DFT results

When the reaction CH3OH* → CH3* + OH* on Rh(111) precovered with 1.9 acac per nm² (1.57 nm² cell, acac: acetylacetonate) is calculated with harmonic transition-state theory on optB88-vdW//rev-vdW-DF2 (remark: the same calculation in rev-vdW-DF2 missed its lab check on clean surfaces' barriers), the base-10 logarithm of the forward reaction rate constant in s⁻¹ at 200 °C is -5.6, the base-10 logarithm of the forward reaction rate constant in s⁻¹ at 300 °C is -2.3, the base-10 logarithm of the forward reaction rate constant in s⁻¹ at 400 °C is 0.0, the base-10 logarithm of the per-site reverse rate constant in s⁻¹ at 300 °C and unit coverages is -3.3 and the log₁₀ of the reaction probability per gas-surface collision at 300 °C, without blocking by the layer is -10.6. When a Ga atom (bonded to 4 O; 3.48 Å from the defect) at an O vacancy holding two H (charge +2; as one H on metal and a hydroxyl; the missing O was bonded to 1 In and 2 Ga; nearest metals In at 2.0 Å, Ga at 2.2 Å, Ga at 2.2 Å, Ga at 3.2 Å and In at 3.3 Å) in amorphous indium-gallium oxide (1:1 In:Ga) is calculated with HSE06 on r2SCAN geometries (remark: such values missed their lab check; a learned potential made the glass; the structure isn't a minimum in HSE06), the ⁷¹Ga quadrupolar coupling constant C_Q is -19.7 MHz. We ran r2SCAN on substitutional P on the Ti site in amorphous Ti42C17N41 (mean over sites) (remark: not checked against measurements; a learned potential made the glass) and found that its formation energy of the substitutional atom, bulk P and Ti references is 3.87 eV. We ran r2SCAN with semicore states on a Zn atom (bonded to 4 O at 1.95 to 2.01 Å) in amorphous In-Zn oxide (In:Zn = 2:1) (defect-free, quenched sample 1) (remark: such values missed their lab check; a learned potential made the glass) and found that its nuclear quadrupole coupling constant C_Q of ⁶⁷Zn is 14.0 MHz. When HfCl4 adsorbed on a full inhibitor layer of aniline (bound by aniline → C6H6N* + ½ H2; 2.6 per nm²), less one molecule per cell, on clean Mo(110) (1.54 nm² cell) is calculated with r2SCAN+rVV10 (remark: not checked against measurements), the E_ads of the molecule (negative = bound) is -2.90 eV. We ran HSE06-D3(BJ)//r2SCAN+rVV10 on the reaction [C4H9S]* + MoO2Cl2 → Cl* + [C4H9S]MoO2Cl at a full inhibitor layer of butanethiol (bound by BuSH + OH* → C4H9S* + H2O; 3.0 per nm²), less one molecule per cell, on hydroxylated ZrO2(-111) in the monoclinic phase, with 4.5 bridging OH/nm² (1.33 nm² cell) (remark: not checked against measurements) and found that its reaction energy between isolated reactants and isolated products is 0.18 eV. When monoclinic (P21/c) Hf0.5Zr0.5O2 with Ba on 3.12% of the cation sites and compensating vacancies on 1.56% of the O sites (clamped to the polar phase's (001) plane at +2% biaxial strain, in its own lowest orientation, one quasi-random Zr16Hf15BaO63 cell) is calculated with r2SCAN+rVV10, the effective coordination number (ECN) of O is 3.3 and the average bond length lav of O is 2.132 Å. When an In atom (with a share of the trapped electrons; neighbours O at 2.14, 2.19, 2.19 and 2.36 Å; nearest metal Ga at 2.74 Å; 3.66 Å from the defect) at interstitial H (charge -1; as a hydroxyl; nearest metals In at 2.7 Å, In at 2.8 Å, In at 2.8 Å, Ga at 2.8 Å and Ga at 2.9 Å) in reduced-density amorphous InGaZnO4 (ρ = 4.75 g cm⁻³) is calculated with r2SCAN ΔSCF (remark: not checked against measurements; a learned potential made the glass; it may ionize in a larger cell; metals trap two of the electrons, and in HSE06 such forms are almost never as stable as charge +1; includes a lasting rearrangement of the glass; without the cell's charged background, about 0.2 eV higher per unit of positive charge), the In 3d core-level shift (CLS) from the mean In binding energy in the pristine film is -0.49 eV. When the POBr + O⁺ + 2e⁻ channel in the electron ionization of gas-phase PO2Br is calculated with B2GP-PLYP-D3(BJ)//ωB97X-D3(BJ) (remark: not checked against measurements), the thermodynamic threshold energy at 0 K is 18.49 eV. When wurtzite GaN with Y on 4.17% of the cation sites (stress-free, one quasi-random Ga46Y2N48 cell) is calculated with HSE06 (remark: not checked against measurements), the piezoelectrically stiffened longitudinal sound velocity along the c axis is 7.87 km s⁻¹. We ran PBE0-D3(BJ)/SMD//B3LYP-D4 on aqueous Si-H hydrolysis of the SiGe model cluster Si(GeH3)2F-H by H2O (3 further explicit waters, in pure water, associative path) (remark: this method missed its lab check; the change with temperature is unreliable) and found that its log10 of the per-bond transition state theory rate in s⁻¹ at 80 °C in pure H2O is 1.5 and its log10 of the per-bond transition state theory rate in s⁻¹ at 160 °C in pure H2O is 2.1. When Ni on Si's site in diamond cubic Si (Fd-3m) (net spin 0 μB at charge 0 and 1 μB at charge -1) is calculated with HSE06 + one-dimensional multiphonon theory (remark: the spin is unsure; the carrier changes its orbital on the way; from an extrapolated curve; such values missed their lab check badly, and real capture can be far faster), the electron trapping cross-section at 300 K, direct multiphonon mechanism, trap charge 0 before capture is 2.1e-19 cm², the electron trapping cross-section at 150 K, direct multiphonon mechanism, trap charge 0 before capture is 9.3e-21 cm², the electron trapping cross-section at 450 K, direct multiphonon mechanism, trap charge 0 before capture is 1e-18 cm², the direct multiphonon electron capture coefficient at 300 K for the defect in charge state 0 is 4.4e-12 cm³/s and the activation energy of the electron capture cross-section near 300 K, charge state 0 is 0.11 eV. We ran PBEsol on HSE06 geometries on a pair made of a Si vacancy and the H interstitial (V(Si)–H(i)) in quartz (silica) (P3_221) (charge 0, spin 1/2, about C1 symmetry, nucleus: Si with 4 O at 1.60 to 1.62 Å, 3.6 Å from the atom with the most spin) and found that its N↑ − N↓ in the atom's Voronoi cell is 0.000 electrons. When the reaction Ru(C2H5)Cp(CO)* → Ru(C2H5)(Cp)* + CO* on Ru(10-11) is calculated with harmonic transition-state theory on optB88-vdW//rev-vdW-DF2 (remark: the same calculation in rev-vdW-DF2 missed its lab check on barriers; the barrier may be far too high, as the path may not begin at the reactant's lowest pose; the path may not begin at the reactant's pose), the base-10 logarithm of the per-site reverse rate constant in s⁻¹ at 300 °C and unit coverages is 5.0. When the gas-phase reaction Zn(iPr-fmd)2 → Zn(iPr-fmd) + iPr-fmd (iPr-fmd: N,N'-diisopropylformamidinato) is calculated with ωB97M-V//PBE0-D3(BJ) (remark: not checked against measurements), the bond dissociation enthalpy (BDE) at 298 K is 371.1 kJ/mol, the Gibbs free energy of reaction at 298 K and 1 bar is 306 kJ/mol, the Gibbs free energy of reaction at 500 K and 1 bar is 259 kJ/mol and the Gibbs free energy of reaction at 700 K and 1 bar is 212 kJ/mol. We ran r2SCAN on HSE06 geometries on a Si vacancy (V(Si)) in 4H-silicon carbide (P6_3mc) (4H polytype, charge -3, spin 1/2, on the quasi-cubic site of Si, about Cs symmetry, nucleus: C with 4 Si at 1.88 to 1.91 Å, 2.91 Å from the atom with the most spin, mean of 2 alike) and found that its N↑ − N↓ in the atom's Voronoi cell is 0.040 electrons. When La_ad on Si-terminated LaSi2(112) (ThSi2 prototype) (ideal cut, lowest-energy termination) is calculated with PBEsol + transition-state theory with r2SCAN vibrations (remark: the same calculation in r2SCAN missed its lab check on pure metals' adatoms; a lower path may exist; this ideal face wouldn't be stable in equilibrium), the decimal logarithm of the defect diffusivity in cm²/s for surface migration along [-110] at 300 °C is -28.0, the log10 of the surface diffusion coefficient for mass transport times layer thickness, δD_s in cm³/s, at 100 °C along [-110] for the stoichiometric crystal is -91.1, the log10 of the surface diffusion coefficient for mass transport times layer thickness, δD_s in cm³/s, at 300 °C along [-110] for the stoichiometric crystal is -62.0 and the log10 of the surface diffusion coefficient for mass transport times layer thickness, δD_s in cm³/s, at 400 °C along [-110] for the stoichiometric crystal is -53.9. When the reaction C5H13O3Si* + H2 → C5H14O3Si + H* at a full inhibitor layer of trimethoxy(propyl)silane (bound by Si(nPr)(OMe)3 + H* → SiC5H13O2* + CH4O; 1.6 per nm²) on amorphous Ta2O5 with 4.7 OH per nm² (1.27 nm² cell, gas at 10 Pa) is calculated with transition-state theory on HSE06-D3(BJ)//r2SCAN+rVV10 (remark: r2SCAN+rVV10 missed its lab check on layers' densities and losses; one patch of a glass that a learned potential made; the slab has a lower form; with estimated vibrations), the Arrhenius Ea of the reaction from the adsorbed state at 250 °C is 1.85 eV, the log10 of the rate constant from the adsorbed state in s⁻¹ at 250 °C is -6.0, the Arrhenius activation energy for desorption of the gaseous product at 250 °C is 1.32 eV, the log10 k in s⁻¹ for the product desorption step at 250 °C is 7.8 and the log10 of the reaction probability at 250 °C is -24.8. We ran B3LYP-D4/C-PCM on the second activated complex formed as HCl splits the niobium–oxygen bond of NbO(OH)2-ONbO(OH)2 (a cluster mimicking Nb2O5) in aqueous solution (3 further explicit waters, etchant at 1 mol/L, its parts already together, a path on which the metal first binds the new group; at this point: 2 H transfers) and found that its interatomic distance r(Nb-O) for the bond to the departing group is 1.961 Å and its magnitude of the unstable-mode frequency is 530 cm^-1. When gaseous TaO2F (name: fluorodioxotantalum) is calculated with CCSD(T)//ωB97X-D3(BJ) (remark: not checked against measurements), the IE_v is 10.91 eV, the IP_ad is 10.61 eV, the vertical electron affinity is 2.55 eV, the electron affinity (adiabatic) is 2.69 eV and the anion vertical electron detachment energy (VEDE) is 2.82 eV. We ran r2SCAN on an O vacancy holding one H in amorphous In-Ga-Zn oxide (In:Ga:Zn = 10:1:1) (charge -1, with H bonded to In at 1.81 Å, In at 2.14 Å, In at 2.38 Å, and 2.43 Å from the nearest O) (remark: a learned potential made the glass; this method's wavenumbers just missed their lab check) and found that its ω_max of H (harmonic) is 1577 cm^-1 and its Bader charge of H is -0.48 e. We ran optB86b-vdW on single-layer ZrSe2 capped with an oppositely oriented HfSe2 monolayer in the AbC BaC arrangement (sites lettered from the bottom, anions in capitals, strained to a common lattice) (remark: not checked against measurements) and found that its potential step ΔV (upper minus lower vacuum) is -49.4 mV, its rigid-layer shear mode frequency is 12.3 cm^-1 and its ω_LBM (rigid layers) is 29.4 cm^-1. We ran r2SCAN+rVV10 on the etch step H(g) → H (on its neighbour Ge), with the surface's Ge-Ge parted (the first reaction of H• near the Ge-Ge back bond of (*Ge)2(*GeCl)GeCl) on Ge(100)-(2×1), with one Cl on each dimer atom (1.28 nm² cell) (remark: this method missed its lab check on barriers; a lower path may exist; another bond may react more easily; semilocal DFT tends to lower or remove radicals' barriers; the saddle may be that of another motion) and found that its intrinsic activation energy (relative to the adsorbed reactant) is 0.00 eV, its transition-state energy vs. reactants at infinite separation is -0.07 eV, its reverse activation energy is 1.02 eV and its overall activation energy, taken as the largest climb from any state to a later one is 0.00 eV. When S_Al at the RhAl(110)/α-quartz SiO2(0001) coincidence interface with O-terminated SiO2 (substituting on the most open Al site, one solute atom per 1.25 nm², matched at 10:6 surface cells, rotated by 0°, SiO2 strained by 0.9% and -1.1%) is calculated with r2SCAN (remark: not checked against measurements; an idealized interface, with no sites tried inside the SiO2; the partner has distorted; a lower structure may exist), the segregation energy relative to a substitutional site in bulk RhAl (negative = favorable segregation) is -2.17 eV.